First-principles data

Q: What does rev-vdW-DF2 give for Mg₃Sn₂ZnO₆ in P4mm (P = 6 GPa)?
A: The directionally averaged hole effective mass (harmonic mean) is 1.143 m₀.

Q: What does vdW-DF-cx give for SbCl₅ in P6₃/mmc (P = 1.5 GPa)?
A: The directionally averaged hole effective mass (harmonic mean) is 3.461 m₀.